HSE03 predicts that AgBC4As4 (space group P-43m) has a theoretical band gap of 3.29 eV. DFT (r2SCAN) predicts that Pt4 Sc5 Sn1 (space group P4/mmm) (+1.6% uniaxial deformation along [100]) has a theoretical band gap of 0.00 eV. PBEsol+DMFT gives Au1 In1 Pd4 (space group Cmmm) a theoretical band gap of 0.00 eV. revPBE0 gives Al1 Ge3 H12 N1 (space group R3m) a theoretical band gap of 6.22 eV.